Simulation summary

Task: estimate the rVV10 result for C$_{10}$H$_{22}$MnN$_4$O$_{16}$P$_4$ (#2).
Answer: largest local magnetic moment (spin contribution) 4.326 Bohr magnetons

Task: estimate the DFT (PBEsol) result for BaVMnP$_2$ (#119) (remark: doubtful).
Answer: formation energy -0.9 eV per atom

Task: estimate the r2SCAN+D3(BJ) result for C4H10F4SnS2 (P21/c).
Answer: calculated direct band gap 4.743 eV

Task: estimate the PET-OMAD-S (machine-learned potential) result for monoclinic Al₄GaInSb₄P₂ (Cm).
Answer: isotropic shear modulus μ (Hill approximation) 28.27 GPa, aggregate Young's modulus Y (VRH) 72.62 GPa, isotropic Poisson ratio (VRH) 0.284, Vickers hardness (empirical model) 4.268 GPa, longitudinal wave velocity of the polycrystalline aggregate 4.635 km s⁻¹ and speed of sound (shear waves, polycrystal) 2.544 km s⁻¹

Q: What does PET-OMat-S (machine-learned potential) give for Mg$_3$Cu$_2$Zn$_2$P$_4$ (#164)?
A: The formation energy is -0.4 eV per atom.

Q: What does r2SCAN meta-GGA give for WRu$_8$ (#139)?
A: The crystal density is 13.25 g/cm^3, the mean NN distance is 2.672 Å, the unit-cell edge length a is 8.088 Å, the c-axis length is 3.801 Å and the avg. NN distance at the Ru site (12 neighbors) is 2.692 Å.

Q: What does r2SCAN meta-GGA give for Mn$_2$Fe$_3$Sn$_3$ (#47)?
A: The mean atomic volume is 16 Å^3/atom.

Task: estimate the DFT (PBEsol) result for Sc$_8$HfP$_6$ (#148) (at 1.5 GPa).
Answer: calculated band gap E$_g$ 0.0 eV

Q: What does HSE06 hybrid DFT give for V$_8$Cr (#139)?
A: The formation energy is 0.1 eV per atom.

Task: estimate the r2SCAN meta-GGA result for Ga$_3$AlN$_2$As$_2$ (#6) (-1% biaxial strain in the (001) plane).
Answer: unit-cell edge length a 4.896 Å, unit-cell parameter b 3.557 Å, c-axis length 7.351 Å, crystal density 5.370 g/cm^3, mean NN distance 2.046 Å and minimum first-shell coordination distance d$_{min}$ of As 2.356 Å

Q: What does PET-MAD-S 1.6 (machine-learned potential) give for Cs$_4$TlSb$_3$ (#25)?
A: The lowest zone-centre optic mode frequency (negative when imaginary) is 12.81 cm^-1.

Task: estimate the PET-OMAD-S (machine-learned potential) result for Cu2HgSnS4 (I-42m).
Answer: mean atomic volume 21 Å^3/atom

Task: estimate the RPA@r2SCAN result for Zn2SnSiO6 (R3).
Answer: formation energy -2.1 eV per atom

Q: What does r2SCAN meta-GGA give for In$_5$Ga$_3$As$_5$Sb$_3$ (#160) (-2.4% biaxial strain in the (0001) plane)?
A: The mean atomic volume is 28 Å^3/atom.

Q: What does r2SCAN+D3(BJ) give for YHCl$_2$ (#194) (+0.5% uniaxial strain along [1-100])?
A: The unit-cell edge length a is 3.741 Å, the c-axis length is 12.98 Å, the crystal density is 3.406 g/cm^3, the mean NN distance is 2.464 Å, the minimum first-shell coordination distance d$_{min}$ of Y is 2.154 Å and the maximum first-shell bond length around yttrium is 2.162 Å.

Q: What does HSE06 hybrid DFT give for Ba$_2$Mg$_2$Sb$_3$ (#12) (+0.5% uniaxial strain along [001])?
A: The mean atomic volume is 34 Å^3/atom.